First-principles data

formula & symmetry & case & method & remark & result \\
\hline
nickel disilicide (NiSi$_2$) & #225 & isolated 1.79 nm thick (100) slab, 13 atomic layers, Si-terminated on both sides, T = 300 K, transport along [011] & r2SCAN & not checked against measurements & width-normalised Sharvin conductance G$_{Sh}$/W 13.8 G₀/nm; ballistic conductance per unit cross-sectional area 0.594 ×10¹⁵ S/m²; ballistic conductance per unit area normalised by its bulk value 1.08; σ/σ$_{bulk}$ (same constant τ) 1.11 \\
elemental ruthenium (Ru) & #194 & isolated 1.76 nm thick (11-20) slab, 13-atomic-layer film with current flowing along [0001] at 300 K & RPBE on rescaled r²SCAN geometries & not checked against measurements; functionals differ widely on its moments & width-normalized ballistic conductance at ΔE$_F$ = -0.2 eV 27.2 G₀/nm; width-normalized ballistic conductance at ΔE$_F$ = -0.1 eV 24.8 G₀/nm; width-normalized ballistic conductance at ΔE$_F$ = +0.1 eV 24.8 G₀/nm; width-normalized ballistic conductance at ΔE$_F$ = +0.2 eV 27.1 G₀/nm \\
cobalt monosilicide (CoSi) & #198 & isolated 0.51 nm thick (111) slab, 8-atomic-layer slab, asymmetrically terminated, top ending in Co and truncated 0.71 Å above the next Si layer, 300 K, J ∥ [10-1] & RPBE on rescaled r²SCAN geometries & not checked against measurements; a lower magnetic state may have been missed; functionals differ widely on its moments & width-normalized ballistic conductance at ΔE$_F$ = -0.2 eV 1.78 G₀/nm; width-normalized ballistic conductance at ΔE$_F$ = -0.1 eV 1.38 G₀/nm; width-normalized ballistic conductance at ΔE$_F$ = +0.1 eV 3.00 G₀/nm; width-normalized ballistic conductance at ΔE$_F$ = +0.2 eV 2.58 G₀/nm \\
titanium(III) nitride (TiN) & #225 & isolated 1.2 nm thick (110) slab, 8-atomic-layer film with current flowing along [1-10] at 300 K & PBEsol on rescaled r²SCAN geometries & not checked against measurements & width-normalized ballistic conductance at ΔE$_F$ = -0.2 eV 12.6 G₀/nm; width-normalized ballistic conductance at ΔE$_F$ = -0.1 eV 12.3 G₀/nm; width-normalized ballistic conductance at ΔE$_F$ = +0.1 eV 11.9 G₀/nm; width-normalized ballistic conductance at ΔE$_F$ = +0.2 eV 12.4 G₀/nm \\
scandium trialuminide (Al$_3$Sc) & #221 & isolated 1.02 nm thick (100) slab, 5 atomic layers, Al-terminated on both sides, ordered O adlayer of 6 atoms/nm² on the top surface, T = 300 K, transport along [011] & PBEsol on rescaled r²SCAN geometries & not checked against measurements & width-normalized ballistic conductance at ΔE$_F$ = -0.2 eV 4.19 G₀/nm; width-normalized ballistic conductance at ΔE$_F$ = -0.1 eV 4.75 G₀/nm; width-normalized ballistic conductance at ΔE$_F$ = +0.1 eV 6.22 G₀/nm; width-normalized ballistic conductance at ΔE$_F$ = +0.2 eV 5.77 G₀/nm \\
copper (Cu) & #225 & isolated 1.14 nm thick (110) slab, 9-atomic-layer film with current flowing along [001] at 300 K & r2SCAN & not checked against measurements & width-normalized ballistic conductance at ΔE$_F$ = -0.2 eV 13.9 G₀/nm; width-normalized ballistic conductance at ΔE$_F$ = -0.1 eV 14.0 G₀/nm; width-normalized ballistic conductance at ΔE$_F$ = +0.1 eV 14.2 G₀/nm; width-normalized ballistic conductance at ΔE$_F$ = +0.2 eV 14.4 G₀/nm \\
iridium (Ir) & #225 & isolated 1.16 nm thick (100) slab, 6 atomic planes, ordered array of 6.7 F adatoms per nm² on the upper surface, at 300 K, current flow in the [011] direction & PBEsol on rescaled r²SCAN geometries & not checked against measurements & width-normalized ballistic conductance at ΔE$_F$ = -0.2 eV 20.6 G₀/nm; width-normalized ballistic conductance at ΔE$_F$ = -0.1 eV 18.5 G₀/nm; width-normalized ballistic conductance at ΔE$_F$ = +0.1 eV 17.7 G₀/nm; width-normalized ballistic conductance at ΔE$_F$ = +0.2 eV 17.0 G₀/nm \\
nickel monosilicide (NiSi) & #62 & isolated 0.84 nm thick (001) slab, 12-atomic-layer slab, both surfaces Si-terminated, unrelaxed spacing of 0.59 Å to the subsurface Ni layer, ordered O adlayer (5.9 atoms/nm²) on the top surface, T = 300 K, transport along [100] & RPBE on rescaled r²SCAN geometries & not checked against measurements & width-normalised Sharvin conductance G$_{Sh}$/W 4.66 G₀/nm; ballistic conductance per unit cross-sectional area 0.425 ×10¹⁵ S/m²; ballistic conductance per unit area normalised by its bulk value 0.667; σ/σ$_{bulk}$ (same constant τ) 0.390 \\
metallic silver (Ag) & #225 & isolated 1.85 nm thick (100) slab, 9-atomic-layer film with current flowing along [011] at 300 K & RPBE on rescaled r²SCAN geometries & not checked against measurements & width-normalized ballistic conductance at ΔE$_F$ = -0.2 eV 19.6 G₀/nm; width-normalized ballistic conductance at ΔE$_F$ = -0.1 eV 20.2 G₀/nm; width-normalized ballistic conductance at ΔE$_F$ = +0.1 eV 20.1 G₀/nm; width-normalized ballistic conductance at ΔE$_F$ = +0.2 eV 20.6 G₀/nm \\
molybdenum monophosphide (MoP) & #187 & isolated 1.12 nm thick (10-10) slab, asymmetric slab of 8 atomic layers, P-terminated top surface, T = 300 K, transport along [0001] & RPBE on rescaled r²SCAN geometries & not checked against measurements & width-normalized ballistic conductance at ΔE$_F$ = -0.2 eV 8.94 G₀/nm; width-normalized ballistic conductance at ΔE$_F$ = -0.1 eV 7.76 G₀/nm; width-normalized ballistic conductance at ΔE$_F$ = +0.1 eV 8.19 G₀/nm; width-normalized ballistic conductance at ΔE$_F$ = +0.2 eV 7.26 G₀/nm \\
tungsten monocarbide (WC) & #187 & isolated 1.85 nm thick (0001) slab, 13 atomic layers, W-terminated on both sides, T = 300 K, transport along [1-100] & PBEsol on rescaled r²SCAN geometries & not checked against measurements & width-normalised Sharvin conductance G$_{Sh}$/W 8.83 G₀/nm; ballistic conductance per unit cross-sectional area 0.372 ×10¹⁵ S/m²; ballistic conductance per unit area normalised by its bulk value 1.23; σ/σ$_{bulk}$ (same constant τ) 1.25 \\
copper dialuminide (CuAl$_2$) & #140 & isolated 0.99 nm thick (110) slab, 9 atomic planes, both surfaces truncated at the Al plane 1.35 Å above the next Al plane, ordered array of 4.9 N adatoms per nm² on the upper surface, current in the [1-1-1] direction at 300 K & RPBE on rescaled r²SCAN geometries & not checked against measurements & width-normalised Sharvin conductance G$_{Sh}$/W 6.91 G₀/nm; ballistic conductance per unit cross-sectional area 0.531 ×10¹⁵ S/m²; ballistic conductance per unit area normalised by its bulk value 0.547; σ/σ$_{bulk}$ (same constant τ) 0.344; ballistic conductance relative to the clean film along the same crystal direction 0.550 \\
ruthenium monoaluminide (RuAl) & #221 & isolated 1.12 nm thick (111) slab, 13 atomic layers, Al-terminated on both sides, ordered N adlayer of 6.5 atoms/nm² on the top surface, T = 300 K, transport along [1-21] & RPBE on rescaled r²SCAN geometries & not checked against measurements & width-normalised Sharvin conductance G$_{Sh}$/W 8.77 G₀/nm; ballistic conductance per unit cross-sectional area 0.599 ×10¹⁵ S/m²; ballistic conductance per unit area normalised by its bulk value 0.450; σ/σ$_{bulk}$ (same constant τ) 0.204; ballistic conductance relative to the clean film along the same crystal direction 0.836 \\
IrAl & #221 & isolated 1.48 nm thick (110) slab, 7-atomic-layer film with current flowing along [1-10] at 300 K & PBEsol on rescaled r²SCAN geometries & not checked against measurements & width-normalized ballistic conductance at ΔE$_F$ = -0.2 eV 6.98 G₀/nm; width-normalized ballistic conductance at ΔE$_F$ = -0.1 eV 6.96 G₀/nm; width-normalized ballistic conductance at ΔE$_F$ = +0.1 eV 6.76 G₀/nm; width-normalized ballistic conductance at ΔE$_F$ = +0.2 eV 6.60 G₀/nm \\
PtAl & #198 & isolated 1.22 nm thick (100) slab, at 300 K, transport along the better-conducting in-plane <100> axis, 10 atomic layers thick, two Al/Pt surfaces each cut 0.92 Å above the adjacent Al/Pt layer & RPBE on rescaled r²SCAN geometries & not checked against measurements & width-normalised Sharvin conductance G$_{Sh}$/W 5.22 G₀/nm; ballistic conductance per unit cross-sectional area 0.327 ×10¹⁵ S/m²; ballistic conductance per unit area normalised by its bulk value 1.41; σ/σ$_{bulk}$ (same constant τ) 1.39 \\
molybdenum (Mo) & #229 & isolated 0.95 nm thick (100) slab, 6-atomic-layer film with current flowing along [001] at 300 K & PBEsol + non-self-consistent spin-orbit coupling on rescaled r²SCAN geometries & not checked against measurements & width-normalized ballistic conductance at ΔE$_F$ = -0.2 eV 13.9 G₀/nm; width-normalized ballistic conductance at ΔE$_F$ = -0.1 eV 14.1 G₀/nm; width-normalized ballistic conductance at ΔE$_F$ = +0.1 eV 10.6 G₀/nm; width-normalized ballistic conductance at ΔE$_F$ = +0.2 eV 9.08 G₀/nm \\